Simulation summary

At the r²SCAN+rVV10 level, the reaction O-HfCl3* + H2 → O-HfHCl2* + HCl (co-reactant's ligand exchange; following O-H* + HfCl4 → O-HfCl3* + HCl; the grafted Hf is bonded to one O and one OH of the surface) on OH-terminated α-cristobalite SiO2(101), 4.9 single SiOH/nm² (1.63 nm² cell) shows a d(H–Cl) at the TS (bond formed) of 1.46 Å, a d(Hf–H) at the TS (bond formed) of 1.90 Å, a TS bond length of the H–H bond that is cleaved of 1.09 Å, a TS bond length of the Hf–Cl bond that is cleaved of 3.50 Å and a lower bound on the TS imaginary frequency of 97 cm⁻¹. According to r²SCAN+rVV10, the reaction O-H* + SiHCl3 → O-SiHCl2* + HCl on a-Al2O3 slab with 7.2 surface OH per nm² (1.11 nm² cell) (remark: one patch of a glass that a learned potential made; other bonds change too; the slab has a lower form) has a dTS(H–Cl) of the bond formed in the reaction of 2.01 Å, a dTS(Si–O) of the bond formed in the reaction of 1.70 Å, a dTS(O–H) of the bond cleaved in the reaction of 1.01 Å, a dTS(Si–Cl) of the bond cleaved in the reaction of 2.62 Å, a lower limit of the transition-state imaginary frequency of 123 cm⁻¹ and a zero-point energy correction to the transition-state energy relative to the separated reactants of 0.06 eV. At the r²SCAN+rVV10 level, the reaction Si-H* + SiHCl3 → Si-SiHCl2* + HCl on H-capped silicon (100)-(2×1) surface, one H on each atom of the dimers (1.18 nm² cell) shows a dTS(H–Cl) of the bond formed in the reaction of 1.89 Å, a Si-Si separation at the saddle point (bond formed in the reaction) of 2.71 Å, a dTS(Si–H) of the bond cleaved in the reaction of 1.74 Å, a dTS(Si–Cl) of the bond cleaved in the reaction of 2.82 Å and a lower limit of the transition-state imaginary frequency of 532 cm⁻¹.